[PBE] LuLaO₃ in No. 11 (remark: doubtful): direction-averaged hole mass m_h (harmonic mean) = 3.304 mₑ
[LAK] GeSe₂ in No. 43 (remark: doubtful): direction-averaged hole mass m_h (harmonic mean) = 3.876 mₑ